Computed values

- Cd4ZnS4Se (Imm2, No. 44), (010) facet, film 6.1 angstroms in thickness: HSE03+SOC calculated bandgap 2.24 eV